{"formula": "Ge1 V1 Zr1", "sg": "I4/mmm", "case": "(001)-oriented surface, thickness t = 21.6 Å", "xc": "vdW-DF-C09", "mean density of states in a window of roughly ±0.2 eV centred on E_F [states/eV per atom]": 0.637}